Calculated properties

| Formula | Space group | System | Functional | Remark | Result |
|---|---|---|---|---|---|
| Fe$_3$Co$_4$ | - | (001) surface slab, about 10 Å thick ({100} on the underlying cubic axes), with Ni for the outermost Co | HSE06 | doubtful: the cells may be in different spin or electronic states, so their differences needn't come from the stated change | density of states within about 0.2 eV of the Fermi energy 0.210 states/eV per atom; near-E$_F$ spin polarization 16.74 %; maximum atom-resolved spin moment 3.386 Bohr magnetons |
| Nb$_2$CoNi$_3$ | P6$_3$/mmc | (10$\bar{1}$0)-oriented surface, 4.1 Å film | HSE06 | - | density of states within about 0.2 eV of the Fermi energy 0.448 states/eV per atom; near-E$_F$ spin polarization 4.32 %; maximum atom-resolved spin moment 2.090 Bohr magnetons |
| Au$_5$AgZn$_4$ | P4/mmm | (110)-oriented surface, 4.3 Å film | LDA | - | density of states within about 0.2 eV of the Fermi energy 0.325 states/eV per atom |
| Y$_4$Ru$_2$Ag | R$\bar{3}$m | (0001)-oriented surface, 7.7 Å film | r2SCAN+SOC | - | density of states within about 0.2 eV of the Fermi energy 0.552 states/eV per atom |